Simulation summary

single Co adatom on the Cu(100) surface alloy with 25 at.% Zn in the outermost layer by PBEsol (remark: the same calculation in r2SCAN+rVV10 missed its lab check on metal adatoms; the added element's arrangement is assumed) => adsorption energy referenced to the isolated gas-phase atom (negative if bound) -3.691 eV
single Ru adatom on a pseudomorphic monolayer Ru film on Pt(111) by PBEsol (remark: the same calculation in r2SCAN+rVV10 missed its lab check on metal adatoms; the added element's arrangement is assumed) => adsorption energy referenced to the isolated gas-phase atom (negative if bound) -7.274 eV
a single Cu adatom on Al(111) with Ge in a quarter of its top layer by RPBE (remark: the same calculation in r2SCAN+rVV10 missed its lab check on metal adatoms; the adatom is metastable, as it's lower once it enters or rearranges the surface; the added element's arrangement is assumed) => adsorption energy referenced to the isolated gas-phase atom (negative if bound) -2.460 eV
single In atom adsorbed on monolayer MoTe2 by HSE06+D3(BJ)//r2SCAN+rVV10 (remark: the same calculation in r2SCAN+rVV10 missed its lab check on metal adatoms; D3's coefficients switch near this geometry) => adsorption energy referenced to the isolated gas-phase atom (negative if bound) -1.746 eV
a single Ge adatom on monolayer MoSe2 by r2SCAN+rVV10 (remark: not checked against measurements; functionals disagree on its spin) => adsorption energy referenced to the isolated gas-phase atom (negative if bound) -1.239 eV